Simulation summary

We ran DFT-PBE on L12 La3In (111) (slab thickness = 5.9 Å) and found that its work function is 3.1 eV. When CrTiCN (110) in P4/mmm (slab thickness = 8.3 Å) is calculated with DFT (LDA) (remark: doubtful), the work function is 4.0 eV. We ran vdW-DF-C09 on a 2D form of GeBi2SeTe3 in R3m (2-layer-thick film) (remark: doubtful) and found that its work function is 4.3 eV. When Pt2Al3 (10-10) in P-3m1 (slab thickness = 10.9 Å) is calculated with rSCAN, the work function is 4.8 eV. We ran DFT-PBEsol on ordered Hf0.5Zr0.5C (11-20) in R-3m (slab thickness = 6.6 Å) and found that its work function is 3.2 eV. We ran DFT-PBE on IrO2 (001) in P42/mnm (slab thickness = 4.8 Å) and found that its work function is 4.9 eV. We ran DFT-PBE on the (10-10) surface of W2Mo in P-3m1 (15.4 Å film) and found that its work function is 4.3 eV. When C49-TiSi2 (001) (slab thickness = 5.3 Å) is calculated with DFT (LDA), the work function is 4.7 eV. As measured, TiSi2 (Fddd) has a work function of 3.95 eV. We ran DFT-PBEsol on a (001) film of Co3Se4 (about 11 Å thick, with S for the outermost Se) and found that its work function is 5.3 eV. When AuAg (10-10) in R-3m (slab thickness = 6.8 Å) is calculated with revPBE, the work function is 4.7 eV. We ran DFT-PBE on TiCo2Be (110) in Fm-3m (slab thickness = 5.9 Å) and found that its work function is 4.5 eV. We ran DFT-PBE on the (001) surface of FeB-type TiSi in Pnma (9.9 Å film) and found that its work function is 4.1 eV.